DFT results

## crystalline Ta/a-HfSiO<sub>4</sub> stack, with 7 O/nm² at the interface
DFT (r2SCAN) results
remark: a learned potential made the glass; this method failed its lab check
effective work function: 4.080 eV

## R-3m CaCN2(01-12) on I-42m Zr3GeO8(001)
r²SCAN+rVV10 results
ideal work of separation: 1.09 J/m²
shortest nearest-neighbor distance across the interface: 2.24 Å
interfacial dipole shift: -1.14 eV